crystal  space group  theory  remark  formation energy [eV/atom]
InGa2Te3  C2/m, no. 12  PBEsol+D3  doubtful: it includes the strain energy of another functional's geometry  -0.29
Ba2PtO2F2  I4/mmm  DFT (PBEsol)  -  -2.51
Ga5P2AsSb2  I-4m2  PBEsol+D3  -  -0.22
MgGa2Te4  P-42m, no. 111  PET-MAD-S 1.6 (machine-learned potential)  -  -0.60